Computed values

Task: estimate the hybrid DFT (HSE06) result for B_Ga-V_Ga in AsGa (charge -1, spin 1, about Cs symmetry, nucleus: As with 1 B at 2.12 Å and 2 Ga at 2.50 Å, with the most spin).
Answer: CQ(⁷⁵As) 44.8 MHz, EFG asymmetry parameter η 0.25, local spin population from Voronoi analysis 0.411 electrons, s-projected spin magnetization within the atom's PAW sphere 0.018 electrons and spin-up minus spin-down p occupation in the atom's PAW sphere 0.210 electrons